Calculated properties

LDA+SOC gives ordered Mg0.5Hg0.5S0.25Se0.75 in P3m1 a formation energy of -0.74 eV per atom.
GGA-PBEsol predicts that Mg6SSe2Te3 in Pm ((100) biaxial strain, ε_∥ = +2.4%, ε_⊥ = 0) has a calculated band gap of 1.80 eV.
PET-MAD-S 1.6+D3(BJ) (machine-learned potential) predicts that ZnHg3Se4 in I-42m has a bulk modulus of 53 GPa.
GGA-PBEsol gives Rb2Na2SeTe in P4mm (remark: without LO-TO splitting) a highest zone-center phonon of 187 cm⁻¹.
AM05 gives ordered Au2AgZn0.5Cd0.5 in I4/mmm a density of states within about 0.4 eV of the Fermi level of 0.280 states/eV per atom.
PET-OMAD-S (machine-learned potential) gives ordered Mg0.75Hg0.25S0.5Se0.5 in Pmm2 a formation energy of -1.02 eV per atom.
HSE12s gives C15 NbCo2 a density of states within about 0.2 eV of the Fermi level of 0.644 states/eV per atom.
rev-vdW-DF2 predicts that In2Al2AsSb3 in Pmm2 (remark: doubtful: the gap is so narrow that the bands may be inverted) has an electron effective mass of 0.03 electron masses.
HSE06 hybrid DFT predicts that half-Heusler TiPtGe in F-43m (biaxially strained by -0.8% in the (001) plane) has a calculated band gap of 1.64 eV.
HSE06 hybrid DFT gives CoNiAs in P4/nmm a calculated band gap of 0.00 eV.
r2SCAN meta-GGA predicts that MgRuPdIn in F-43m (biaxially strained by -0.8% in the (111) plane) has a lattice constant a of 6.323 Å, a density of 9.110 g/cm³, a mean distance to the nearest neighbour of 2.729 Å, a shortest distance from In to its first shell of neighbours of 2.731 Å, a longest distance from In to its first shell of neighbours of 2.758 Å and a strain normal to the (111) plane of 0.516 %.
MACE-MPA-0 (machine-learned potential) predicts that PtNi2Cu3 in P-6m2 has a formation energy of 0.01 eV per atom.
GGA-PBEsol predicts that Li4AgI5 in R3m has a formation energy of -1.17 eV per atom.
HSE06 hybrid DFT gives LiYSe2 in I4_1/amd (constrained to the LiYS2 lattice) a calculated smallest direct gap of 2.086 eV.
PBEsol+DMFT predicts that Sc2NbSiO7 in Cm (constrained to the Sc2NbVO7 lattice) has a calculated band gap of 0.00 eV.
PET-MAD-S 1.6+D3(BJ) (machine-learned potential) gives weberite-type La3TaO7 in Cmcm (under uniaxial strain of -2% in the [010] direction) a volume of 14.6 Å³ per atom.
HSE06 hybrid DFT predicts that Cd2SnSSe2 in P3m1 has an electron effective mass of 0.63 electron masses.
GGA-PBEsol gives V2CSn in R-3m a formation energy of -0.41 eV per atom.
r2SCAN meta-GGA predicts that rhombohedral aluminum carbide (biaxially strained by -1.5% in the (11-20) plane) has an energy relative to the unstrained cell of 6.324 meV/atom and a mean in-plane stress, positive in tension of -6.010 GPa.
PBEsol+SOC gives L21 MnIr2Ga a density of states within about 0.2 eV of the Fermi level of 0.609 states/eV per atom, a largest spin moment on one atom of 3.311 μB and a largest orbital moment on one atom, in size of 0.096 μB.
r2SCAN meta-GGA predicts that Ba4PI4Br in C2/m (biaxially strained by +0.8% in the (100) plane) has an energy relative to the unstrained cell of 0.707 meV/atom and a mean in-plane stress, positive in tension of 0.301 GPa.
HISS predicts that NbVW in P-3m1 (remark: doubtful: it relaxed to a cell whose proportions differ from the given one's by over 8%) has a volume of 15.5 Å³ per atom.
r2SCAN meta-GGA gives ordered KZnAs0.5Sb0.5 in P-6m2 a volume of 28.8 Å³ per atom.
SOGGA11 gives ordered CsSnP0.5Sb0.5 in P3m1 an electron effective mass of 0.33 electron masses.